DFT results

| compound | case | functional | remark | quadrupole coupling C_Q of ¹¹⁵In [MHz] | field-gradient asymmetry η |
|---|---|---|---|---|---|
| amorphous multicomponent oxide with In, Ga and Zn cations in a mole ratio of 1:3:6 | In atom (bonded to 6 O; 2.99 Å from the defect) at interstitial H (charge +1; as a hydroxyl; nearest metals Zn at 2.3 Å, Zn at 2.4 Å, Zn at 2.5 Å, Zn at 2.6 Å and In at 2.8 Å) | DFT (r2SCAN) | such values missed their lab check, which had only other elements; a learned potential made the glass; includes a lasting rearrangement of the glass | 187 | 0.43 |